formula	case	functional	remark	spin density integrated over the atom's Voronoi cell [electrons]
elemental silicon (Si)	Rh interstitial (Rh(i)), charge 0, spin 1/2, about C2v symmetry, nucleus: Si with 4 Si at 2.34 to 2.36 Å, 4.84 Å from the atom with the most spin, mean of 2 alike	r²SCAN on HSE06 geometries	sensitive to the k-mesh	0.000